Calculations on the (010) surface of modderite (cobalt arsenide) (7.0 Å thin film) with PBE yield an average nearest-neighbor distance of 2.290 angstrom, a film thickness t from the outermost nuclear positions of 5.474 angstrom and a closest atom–atom distance of 2.256 angstrom.
Calculations on ditantalum silicide(101) (I4/mcm) (9.7 Å thin film) with PBEsol yield an average nearest-neighbor distance of 2.566 angstrom, a film thickness t from the outermost nuclear positions of 8.167 angstrom and a closest atom–atom distance of 2.512 angstrom.